1. rhombohedral Sc2CF2 (space group R-3m): r2SCAN+rVV10 shear modulus 40.8 GPa, Young's modulus 101 GPa, Poisson's ratio 0.24, mass per unit volume 3.58 g cm⁻³, K 42.7 GPa, AU 8.4
2. orthorhombic holmium rhenium boride HoReB4 (space group Pbam): r2SCAN unscreened Drude ħω_p 2.60 eV, lowest unscreened intraband plasma energy over electric-field directions 2.05 eV, position of the lowest plasmon resonance 22.06 eV, αs (opaque sample) 53 %, visible light transmittance of a 10 nm film 28 %, spectral width of the hyperbolic regime 0.00 eV
3. tetragonal intermetallic ScRh5Ga4 (space group P4/mmm): r2SCAN (remark: metallic, and in good metals electrons carry most of the heat) K/μ 3.06, longitudinal sound velocity 5.32 km/s, shear wave velocity 2.54 km/s, Debye velocity 2.86 km/s, Debye temperature (ΘD) 352 K, κ_min 0.99 W m-1 K-1
4. hexagonal intermetallic Ca6GaSn2 (space group P-62m): r2SCAN ε″ (interband, 0.5 eV) 1.2, ε″ (interband, 0.75 eV) 2.8, ε″ (interband, 1 eV) 6.4, ε″ (interband, 1.25 eV) 22, ε″ (interband, 1.5 eV) 22, ε″ (interband, 2 eV) 20